Computed values

1. tetragonal CsRbCaH₄ (I4mm): HSE calculated VBM–CBM gap 4.18 eV
2. tetragonal CsLiS (P4/nmm): PBE0 calculated VBM–CBM gap 4.25 eV
3. tetragonal TiCuSiP (P4/nmm), on the lattice of ZrCuSiP: HSE calculated VBM–CBM gap 0.00 eV
4. tetragonal AlBN₂ (P-4m2), at 2 GPa: DD-RSH-CAM calculated VBM–CBM gap 4.76 eV
5. rhombohedral MgGa₄As₄Se (R3m), on the lattice of MgAl4As4Se: HSE calculated VBM–CBM gap 1.11 eV
6. hexagonal Ta₃RuN₄ (P-6m2): HSE calculated VBM–CBM gap 0.00 eV
7. In2Al5As6Sb (R3m), -0.75% biaxial strain in the (0001) plane: HSE calculated VBM–CBM gap 0.37 eV
8. 4H-SiC, at 15 GPa: HSE12s calculated VBM–CBM gap 3.19 eV [experimental value: SiC (4H, P63mc) at ambient pressure: band gap = 3.26 eV (indirect)]